Simulation summary

Calculations on trigonal Zr₃NbGa₂C₂ [P3̄m1, No. 164] (ordered P3̄m1 structure with 0% unlike-atom pairs) with MACE-MPA-0 (machine-learned potential) yield a total energy with respect to the P3m1-ordered phase of 4.981 meV atom⁻¹.